Computed values

BaPb2F5I in P4/nmm, Al substituting for Pb (4-fold site), 1 in 8 by r2SCAN → lattice constant a 6.035 Å, lattice constant c 9.821 Å, mean distance from the doped site to its 4 nearest neighbours 1.758 Å, change in volume per atom -2.334 %
W<sub>5</sub>Ta(100) surface in C2/m, #12, 9.5 Å thick layer by HSE12s (remark: doubtful: it includes the strain energy of another functional's geometry) → surface energy 4.59 J/m2
Al<sub>4</sub>CuAgNi in Pm, #6 by LDA (remark: doubtful: it includes the strain energy of another functional's geometry) → formation energy -0.15 eV/atom
Au<sub>3</sub>Rb<sub>2</sub>CsAs<sub>2</sub> in R-3m, #166 by r2SCAN → lattice constant a 6.436 Å, lattice constant c 20.82 Å
Ni<sub>2</sub>MoSi<sub>2</sub> in P4/mbm, #127, Sb-for-Si substitution (Sb<sub>Si</sub>), site fraction 1/12 by HSE06 → density of states within about 0.4 eV of the Fermi level 0.182 states/eV per atom
HfTi3Cu2 in P4mm, neutral Cu vacancy (13-fold site), 24-atom cell, from the pure elements by PET-OMat-S (machine-learned potential) → formation energy 1.41 eV
TaBiBa<sub>2</sub>O<sub>6</sub> in R-3, #148, Al-for-Ta substitution (Al<sub>Ta</sub>), site fraction 1/4 by SOGGA (remark: doubtful: it includes the strain energy of another functional's geometry) → substitution energy 3.74 eV
SnHgAg<sub>2</sub>S<sub>2</sub>Se<sub>2</sub> in Fmm2, #42 by r2SCAN → calculated gap between filled and empty levels 0.036 eV
BiSF in Pnma, #62, two-dimensional crystal, 2 monolayers by rVV10 → mean electron effective mass 0.34 m_e
ZrCuF<sub>6</sub>(001) surface in C2/m, #12, 12.4 Å thick layer by mBEEF → largest spin moment on one atom 0.833 μB
CdTlRbSe<sub>2</sub> in C2/m, #12 by PET-OMat-S+D3(BJ) (machine-learned potential) → volume 32.6 Å³/atom
SnCo<sub>2</sub>U<sub>2</sub> in P4/mbm, #127 by rVV10 (remark: doubtful) → formation energy -0.27 eV/atom
Ga<sub>4</sub>La<sub>9</sub>(101) surface in I4/m, #87, 9.3 Å thick layer by r2SCAN → work function 2.49 eV
Ru<sub>3</sub>NbTi<sub>2</sub>, film with its surfaces parallel to the (110) planes, roughly 9 Å in thickness, a {110} face of the cubic parent, outermost ruthenium substituted with iridium by r2SCAN → work function 4.46 eV
ordered Sn<sub>0.125</sub>Ge<sub>0.875</sub>S<sub>0.25</sub>Se<sub>0.5</sub>Te<sub>0.25</sub> in I4mm, #107 by r2SCAN (remark: doubtful: it includes the strain energy of another functional's geometry) → formation energy -0.13 eV/atom
Ag<sub>3</sub>Gd<sub>3</sub>SiGe<sub>2</sub> in P-6, #174 by SevenNet-0 (machine-learned potential) → formation energy -0.64 eV/atom
AgCu6In in P-6m2, neutral Cu vacancy (site 2 of 2), 24-atom cell by PBEsol → density of states within about 0.4 eV of the Fermi level 0.285 states/eV per atom
HfAuCuZn in F-43m, (110) surface, 6.7 Å film by r2SCAN → work function 4.25 eV
Mo<sub>3</sub>WTaS<sub>10</sub> in Cm, #8, two-dimensional crystal, 1-layer by HSE06+D3(BJ) (remark: doubtful: it includes the strain energy of another functional's geometry) → formation energy -0.94 eV/atom
Al5Sb3Te3 in Pmm2, neutral Sb vacancy (site 2 of 2), 44-atom cell by MGGAC → net spin moment of the cell 1 μB, largest spin moment on one atom 0.156 μB
Co3Rh5Zn4B4 in P1 by r2SCAN → volume 11.1 Å³/atom
Sc<sub>6</sub>PTe<sub>3</sub>Se<sub>2</sub> in C2/m, #12, Y-for-Sc substitution (Y<sub>Sc</sub>) (site 2 of 2), site fraction 1/18 by PBEsol → substitution energy -0.23 eV
NiRh<sub>4</sub>Si<sub>2</sub> in R-3m, #166, As-for-Si substitution (As<sub>Si</sub>), site fraction 1/8 by PBEsol → lattice constant a 4.030 Å, lattice constant c 19.73 Å, mean distance from the doped site to its 8 nearest neighbours 2.486 Å, change in volume per atom 0.693 %
L12 AgPt<sub>3</sub>, As-for-Ag substitution (As<sub>Ag</sub>), site fraction 1/8 by r2SCAN → lattice constant a 3.967 Å, mean distance from the doped site to its 12 nearest neighbours 2.789 Å, change in volume per atom -0.026 %
InZnPt in F-43m, #216 by PBEsol (remark: without LO-TO splitting) → highest zone-center phonon frequency 162 cm-1
KBaBi in P63/mmc, (11-20) surface, 12.1 Å film by HSE12s → calculated smallest direct gap 0.249 eV
Zr4IrPt in P4/mcc by r²SCAN+SOC (remark: doubtful: it includes the strain energy of another functional's geometry) → formation energy -0.78 eV/atom
ordered Ba<sub>2</sub>Si<sub>0.5</sub>Ge<sub>0.5</sub>(11-20) surface in R-3m, #166, 5.5 Å thick layer by r²SCAN+D3(BJ)-ATM → calculated smallest direct gap 0.333 eV
InAg<sub>8</sub> in I4/mmm, #139 by PBEsol → bulk modulus 113 GPa
Zr<sub>2</sub>Hf<sub>4</sub>CO<sub>2</sub> in C2/m, #12 by vdW-DF2 → density of states within about 0.4 eV of the Fermi level 0.774 states/eV per atom, energy of mixing from Zr6CO2 and Hf6CO2 in the P-31m structure 1.458 meV/atom
Sn<sub>9</sub>Y<sub>2</sub>Sr in P4/mmm, #123, Sb-for-Sn substitution (Sb<sub>Sn</sub>) (site 1 of 4), site fraction 1/18 by r²SCAN+SOC → density of states within about 0.4 eV of the Fermi level 0.474 states/eV per atom
Ga<sub>2</sub>InSe<sub>3</sub> in C2/m, #12 by r²SCAN+rVV10 (remark: doubtful: it includes the strain energy of another functional's geometry) → formation energy -0.62 eV/atom